First-principles data

[DFT-r2SCAN] α-Ga2O3, F interstitial (remark: a lower state may be missing; the spin is unsure; the guest may have taken a host atom's site): unpaired electrons (charge +2) = 1, local moment on the F atom (charge +2, in its PAW sphere) = 0.00 μB
[DFT-r2SCAN] GeSi3 [P-4m2], Te incorporated on the Ge sublattice, chemically ordered alloy: unpaired electrons (charge +2) = 0.0, unpaired electrons (charge +1) = 1, unpaired electrons (charge 0) = 0.0, local moment on the Te atom (charge +1, in its PAW sphere) = 0.02 μB
[DFT-r2SCAN] ZnSe, Ru incorporated on the Zn sublattice (remark: the spin is unsure): unpaired electrons (charge +2) = 0.0, unpaired electrons (charge +1) = 1, unpaired electrons (charge -1) = 3, local moment on the Ru atom (charge +1, in its PAW sphere) = 0.73 μB, local moment on the Ru atom (charge -1, in its PAW sphere) = 2.26 μB
[r²SCAN+rVV10] h-BN [P6_3/mmc], K interstitial (remark: a lower state may be missing): unpaired electrons (charge +1) = 0.0, unpaired electrons (charge 0) = 1
[DFT-r2SCAN] HfZrO4 [Cmmm], Co incorporated on the Zr sublattice: unpaired electrons (charge +2) = 3, unpaired electrons (charge +1) = 2, unpaired electrons (charge 0) = 1, unpaired electrons (charge -2) = 3, unpaired electrons (charge -3) = 2, local moment on the Co atom (charge +2, in its PAW sphere) = 1.27 μB
[r²SCAN+rVV10] 2H-MoSe2, Y incorporated on the Mo sublattice (remark: the spin is unsure): unpaired electrons (charge -2) = 1, unpaired electrons (charge -3) = 0.0, local moment on the Y atom (charge -2, in its PAW sphere) = 0.06 μB
[DFT-r2SCAN] AlN, Si interstitial (remark: the spin is unsure; a lower state may be missing): unpaired electrons (charge +2) = 0.0, unpaired electrons (charge -1) = 1, unpaired electrons (charge -2) = 0.0, local moment on the Si atom (charge -1, in its PAW sphere) = 0.20 μB
[DFT-r2SCAN] GaP, Zn interstitial (remark: a lower state may be missing): unpaired electrons (charge +2) = 0.0, unpaired electrons (charge +1) = 1
[DFT-r2SCAN] ScAl7N8 [Cm], interstitial Cl, an ordered alloy (remark: the spin is unsure; a lower state may be missing): unpaired electrons (charge +4) = 1, unpaired electrons (charge +1) = 0.0, unpaired electrons (charge 0) = 1, unpaired electrons (charge -1) = 0.0, local moment on the Cl atom (charge +4, in its PAW sphere) = 0.00 μB, local moment on the Cl atom (charge 0, in its PAW sphere) = 0.18 μB
[DFT-r2SCAN] 4H-SiC, Ag incorporated on the Si sublattice, at the 2b Wyckoff position with 4 C nearest neighbours, average distance 1.89 Å (remark: the spin is unsure): unpaired electrons (charge +1) = 2, unpaired electrons (charge 0) = 3, unpaired electrons (charge -1) = 2, unpaired electrons (charge -2) = 1, unpaired electrons (charge -3) = 0.0, local moment on the Ag atom (charge 0, in its PAW sphere) = 0.45 μB
[DFT-r2SCAN] monoclinic ZrO2 [P21/c], K on Zr's site: unpaired electrons (charge +1) = 0.0, unpaired electrons (charge 0) = 1, unpaired electrons (charge -1) = 0.0, unpaired electrons (charge -2) = 1, unpaired electrons (charge -3) = 0.0, local moment on the K atom (charge 0, in its PAW sphere) = 0.01 μB
[DFT-r2SCAN] zinc blende GeSi, Cd incorporated on the Si sublattice: unpaired electrons (charge 0) = 0.0, unpaired electrons (charge -1) = 1, unpaired electrons (charge -2) = 0.0, local moment on the Cd atom (charge -1, in its PAW sphere) = 0.06 μB
[DFT-r2SCAN] tetragonal GeO2, Si incorporated on the Ge sublattice: unpaired electrons (charge +1) = 1, unpaired electrons (charge 0) = 0.0
[DFT-r2SCAN] cubic Y2O3, Ta interstitial (remark: the spin is unsure; a lower state may be missing): unpaired electrons (charge +5) = 0.0, unpaired electrons (charge +4) = 1, unpaired electrons (charge +3) = 2, unpaired electrons (charge +2) = 3, unpaired electrons (charge +1) = 2, unpaired electrons (charge 0) = 1
[r²SCAN+rVV10] 2H-MoS2 [P63/mmc], Au on Mo's site (remark: the spin is unsure; a lower state may be missing): unpaired electrons (charge -2) = 1, local moment on the Au atom (charge -2, in its PAW sphere) = 0.07 μB
[r²SCAN+rVV10] 2H-MoTe2 [P6_3/mmc], Y incorporated on the Mo sublattice (remark: the spin is unsure): unpaired electrons (charge 0) = 1, unpaired electrons (charge -1) = 2, unpaired electrons (charge -2) = 1, unpaired electrons (charge -3) = 0.0, local moment on the Y atom (charge 0, in its PAW sphere) = 0.04 μB, local moment on the Y atom (charge -1, in its PAW sphere) = 0.07 μB
[r²SCAN+rVV10] InP, Zr incorporated on the In sublattice: unpaired electrons (charge +1) = 0.0, unpaired electrons (charge 0) = 1
[DFT-r2SCAN] tetragonal HfO2, Nb incorporated on the Hf sublattice (remark: the spin is unsure): unpaired electrons (charge +1) = 0.0, unpaired electrons (charge 0) = 1, unpaired electrons (charge -1) = 2, local moment on the Nb atom (charge 0, in its PAW sphere) = 0.78 μB, local moment on the Nb atom (charge -1, in its PAW sphere) = 1.53 μB
[DFT-r2SCAN] zinc-blende AlAs [F-43m], interstitial Ru (remark: the spin is unsure; a lower state may be missing): unpaired electrons (charge +2) = 0.0, unpaired electrons (charge +1) = 1, unpaired electrons (charge 0) = 2, local moment on the Ru atom (charge +1, in its PAW sphere) = 0.77 μB, local moment on the Ru atom (charge 0, in its PAW sphere) = 1.48 μB
[r²SCAN+rVV10] cristobalite-like GeSe2 [I-42d], F incorporated on the Se sublattice: unpaired electrons (charge +1) = 0.0, unpaired electrons (charge 0) = 1, unpaired electrons (charge -1) = 0.0
[DFT-r2SCAN] CaF2 [Fm-3m], As interstitial (remark: a lower state may be missing; the spin is unsure): unpaired electrons (charge +4) = 1, unpaired electrons (charge +3) = 0.0, unpaired electrons (charge +2) = 1, unpaired electrons (charge +1) = 0.0, unpaired electrons (charge 0) = 1, unpaired electrons (charge -1) = 0.0
[DFT-r2SCAN] Si2CN4 [Aea2], Al incorporated on the Si sublattice: unpaired electrons (charge 0) = 1, unpaired electrons (charge -1) = 0.0
[DFT-r2SCAN] α-quartz SiO2 [P3_221], Se incorporated on the O sublattice: unpaired electrons (charge +2) = 0.0, unpaired electrons (charge +1) = 1, unpaired electrons (charge 0) = 0.0, unpaired electrons (charge -2) = 0.0, local moment on the Se atom (charge +1, in its PAW sphere) = 0.53 μB
[DFT-r2SCAN] cubic diamond (C), Ni interstitial (remark: a lower state may be missing): unpaired electrons (charge +1) = 1, unpaired electrons (charge 0) = 0.0, local moment on the Ni atom (charge +1, in its PAW sphere) = 0.30 μB
[r²SCAN+rVV10] AlSb, Sn incorporated on the Sb sublattice: unpaired electrons (charge 0) = 1, unpaired electrons (charge -1) = 0.0
[DFT-r2SCAN] B-Ta2O5 [C2/c], C on O's site, on the 8f site with 2 Ta neighbours at a mean 1.92 Å: unpaired electrons (charge +6) = 0.0, unpaired electrons (charge +4) = 0.0, unpaired electrons (charge +2) = 0.0, unpaired electrons (charge +1) = 1, unpaired electrons (charge 0) = 0.0, unpaired electrons (charge -2) = 0.0
[r²SCAN+rVV10] 2H-WSe2 [P6_3/mmc], Mg interstitial (remark: a lower state may be missing): unpaired electrons (charge +2) = 0.0, unpaired electrons (charge +1) = 1, unpaired electrons (charge 0) = 0.0, local moment on the Mg atom (charge +1, in its PAW sphere) = 0.05 μB
[DFT-r2SCAN] CuAu-I GaAlAs2, Pb incorporated on the Al sublattice, chemically ordered alloy: unpaired electrons (charge +1) = 0.0, unpaired electrons (charge 0) = 1, unpaired electrons (charge -1) = 0.0, local moment on the Pb atom (charge 0, in its PAW sphere) = 0.10 μB
[DFT-r2SCAN] β-Si3N4, B interstitial (remark: the spin is unsure; a lower state may be missing; the guest may have taken a host atom's site): unpaired electrons (charge +1) = 0.0, unpaired electrons (charge 0) = 1, local moment on the B atom (charge 0, in its PAW sphere) = 0.00 μB
[DFT-r2SCAN] rutile TiO2 [P4_2/mnm], Li incorporated on the Ti sublattice: unpaired electrons (charge +1) = 0.0, unpaired electrons (charge 0) = 1, unpaired electrons (charge -1) = 0.0, unpaired electrons (charge -3) = 0.0
[DFT-r2SCAN] rutile SnO2 [P4_2/mnm], Co incorporated on the Sn sublattice: unpaired electrons (charge +1) = 2, unpaired electrons (charge 0) = 1, local moment on the Co atom (charge +1, in its PAW sphere) = 1.35 μB, local moment on the Co atom (charge 0, in its PAW sphere) = 0.90 μB
[DFT-r2SCAN] ZnInGaO4 [R3m], Si interstitial (remark: a lower state may be missing; the spin is unsure; the guest may have taken a host atom's site): unpaired electrons (charge +4) = 0.0